{"formula": "GdScO3 perovskite", "case": "(111) epilayer with +2% biaxial strain, sp. gr. P21/c", "xc": "r2SCAN+rVV10", "remark": "not checked against measurements", "ECN of Sc": 6, "maximum displacement of scandium atoms from their ideal sites [Å]": 0.00, "maximum displacement of oxygen atoms from their ideal sites [Å]": 0.73}